Calculated properties

Formula  Symmetry  Case  Method  Remark  Result  lab value
Se6Te2V3Zr  Pm, No. 6  with the lattice vectors of Hf3ZrSe6Te2  DFT (LDA)  -  net magnetic moment 0.31 μB per atom  -
indium monosulfide  -  ultrathin sheet, +3.2% in-plane uniaxial strain perpendicular to the shortest lattice vector  HSE06+D3(BJ)-ATM  -  electron affinity 4.29 eV  -
sphalerite zinc(II) selenide  -  ε_biax = -3% in the (001) plane  DFT-PBE  -  lowest optical phonon at the zone centre (negative if imaginary) 202.2 cm⁻¹  -
CdMnTe2  Cm, No. 8  +1.5% axial strain along [010] at fixed cross-section  PW91  -  largest spin moment on one atom 4.104 μB  -
IrNiRu2Si8  R3m, No. 160  pressure: 20 GPa  PET-OMAD-S (machine-learned potential)  -  volume 13.1 Å³ per atom  -
HfZrGe2O8  C2/m  -  WC  -  hole mass (harmonic mean over directions) 1.680 m_e  -
AgAlO2  P4/mmm  -  DFT (LDA)  -  calculated band gap 0.00 eV  AgAlO2 (β, cristobalite type): band gap = 2.95 eV
GaInN2  R-3m, No. 166  pressure: 8 GPa  DFT-PBEsol  -  volume 10.6 Å³ per atom  -
BaMnSn2  I4/mmm, No. 139  -  DFT-PBEsol  doubtful  lattice constant c 23.78 Å  -
MoS4W  P-6m2, No. 187  ε_biax = -1% in the (0001) plane  PBE+D3(BJ)  -  lowest optical phonon at the zone centre (negative if imaginary) 33.52 cm⁻¹  -
Cs2F2H2Mg  I4/mmm, No. 139  +3% [001] uniaxial strain  PET-MAD-S 1.6 (machine-learned potential)  -  volume 19.2 Å³ per atom  -
GaBAsSb  Pmm2  -  DFT-PBE  -  volume 21.1 Å³ per atom  -
GePd2Si  P4/mmm, No. 123  -  DFT-PBEsol  -  formation energy -0.32 eV per atom  -
CoFe2Ni  P4mm, No. 99  -  DFT-PBEsol  -  lattice constant a 2.883 Å; lattice constant c 15.82 Å; density 8.687 g/cm³; mean distance to the nearest neighbour 2.424 Å  -
N3PTi  Amm2, No. 38  -  AM05  -  shear modulus (Hill average) 65.72 GPa; Young's modulus (Hill average) 176.1 GPa; Poisson's ratio (Hill average) 0.340; longitudinal speed of sound in a polycrystal 9.264 km/s; transverse speed of sound in a polycrystal 4.566 km/s  -
GeN8Si5  I-4, No. 82  +4.5% biaxial strain parallel to (100), zero out-of-plane strain  DFT (r2SCAN)  -  calculated band gap 3.41 eV  -